Calculated properties

crystal  symmetry  system  functional  remark  result  experimental value
Hf2AlScN2  P63/mmc, no. 194  Vac_N[0], N-rich conditions  r2SCAN  -  E_f 4.46 eV  -
Al5Ga4Co10Mn  I4/m, no. 87  -  r2SCAN  -  compression modulus 178 GPa  -
Ca4H5(NH)(NH2)  Cm  -  G0W0@r2SCAN, before the exciton  -  one-shot GW bandgap before subtracting the exciton binding energy 4.03 eV  -
NbLi7O6  R3, no. 146  -  r2SCAN  -  formation energy from the elements -2.32 eV/atom  -
Cu2CdSiS4  Pc  -  r2SCAN  -  density ρ 4.29 g/cm^3; decomposition energy ΔEd (compound minus competing phases) 12 meV/atom; cohesive energy 3.80 eV/atom  Cu2CdSiS4 (orthorhombic, Pmn21): density 4.27 g/cm³ (X-ray density)
Na2Ba3Sr3Ca2B6N12  P-1  (01-1) surface  r2SCAN  -  surface energy γ 1.01 J m-2  -
Co2NiAsTe2  Cmcm, no. 63  -  r2SCAN  -  shear modulus 18 GPa; modulus of elasticity 46 GPa  -
Mn12P23N  P1, no. 1  -  r2SCAN  -  maximum local magnetic moment 2.69 μB; magnetization 0.00 T  -
W6MnO12  R-3, no. 148  -  HSE06  -  theoretical energy band gap 1.89 eV  -
Sn4Y  I4/m, no. 87  -  r2SCAN  -  shear modulus 27 GPa; modulus of elasticity 71 GPa  -
Y5SiSe4  Immm, no. 71  -  r2SCAN  -  formation energy from the elements -1.85 eV/atom  -
monocalcium dialuminate  C2/c, no. 15  -  r2SCAN  with most of the surface rearranged  elongation of the Wulff polyhedron 1.17; equilibrium crystal shape (ECS) flatness 1.49; fraction of the Wulff shape covered by the predominant {hkl} family 29 %; mean specific surface energy of the Wulff polyhedron 1.31 J m-2; energy of formation of a 5 nm nanocrystal -3.181 eV/atom; sphericity of the Wulff shape 0.90  -
(01-12)-oriented Ba23HgSb8B8O24 surface  P3m1, no. 156  -  r2SCAN  may be polar  surface energy γ 0.62 J m-2  -
K4CdAs2  R-3m  -  DD-RSH-CAM with spin-orbit coupling  -  theoretical DD-RSH-CAM Eg(min. direct) − Eg(fundamental) 0.02 eV  -
copper(II) titanate  P-1, no. 2  -  r2SCAN+U  -  theoretical minimum direct energy gap 1.41 eV  -
CdCaGe2N4  I-4, no. 82  -  evGW0  -  theoretical energy band gap 2.95 eV  -
1T-tantalum carbosulfide  P-3m1, no. 164  -  r2SCAN+rVV10  -  net magnetization 0.00 μB per atom  -
Nb25Ti24Ge23  Pm, no. 6  -  r2SCAN  -  shear modulus 75 GPa; modulus of elasticity 195 GPa  -
InGa2AlO6  Pna21  (112) surface  r2SCAN+rVV10  -  semilocal IP 7.58 eV; depth of the conduction band minimum below the vacuum level in semilocal DFT 4.45 eV  -
V2InLi3O8  P4332, no. 212  -  GW (G0W0@r2SCAN)  -  theoretical energy band gap 5.22 eV  -
magnesium monosulfide  P4, no. 75  -  HSE06  -  theoretical energy band gap 3.43 eV  -
Zr3O5(TeO3)  P-1  -  r2SCAN  -  density ρ 5.95 g/cm^3; cohesive energy 6.53 eV/atom  -
Al8NiSc2  P4/mmm, no. 123  -  r2SCAN  -  density ρ 3.35 g/cm^3; decomposition energy ΔEd (compound minus competing phases) 4 meV/atom; cohesive energy 4.27 eV/atom; Fermi-level density of states 0.28 per eV per atom  -
(310)-oriented Zr8O3N2 surface  C2/m, no. 12  -  r2SCAN  -  workfunction 3.10 eV  -